Computed values

| formula | space group | case | theory | remark | ΔE vs. I-42m order [meV atom⁻¹] |
|---|---|---|---|---|---|
| SnCu3O4 | Amm2 | - | r²SCAN | doubtful: it includes the strain energy of another functional's geometry | 27.04 |
| Mg2AuInS4 | Pmm2 | - | AM05 | - | 44.23 |
| MgCu2TiTe4 | Pmm2 | - | r²SCAN | - | 30.75 |
| In4SnSb2Se | Ama2 | - | HSE | doubtful: it includes the strain energy of another functional's geometry | 17.23 |
| Cu2MoSe4 | Aem2 | - | LDA | doubtful: it includes the strain energy of another functional's geometry | 193.7 |
| NaMg2InSe4 | Ama2 | - | r2SCANh | doubtful: it includes the strain energy of another functional's geometry | 24.87 |
| Cu3AsSe4 | Pmm2 | - | PBEsol+D3(BJ) | doubtful: it includes the strain energy of another functional's geometry | 50.98 |
| Ga4GeSb2Te | Fmm2 | Fmm2 order | MS2 | doubtful: it includes the strain energy of another functional's geometry | 10.95 |